DFT results

PBEsol + dilute-defect thermodynamics run on tetragonal MoSi2 (molybdenum disilicide) (space group No. 139), Mo vacancy defect (remark: the same calculation in r2SCAN missed its lab check on diffusion in compounds; may not be converged with the cell's size) finished: effective (Arrhenius) formation energy at 300 °C (stoichiometric crystal) = 2.37 eV, effective (Arrhenius) formation energy at 300 °C (0.2 at.% excess Mo) = 5.71 eV, effective (Arrhenius) formation energy at 300 °C (0.2 at.% excess Si) = -0.01 eV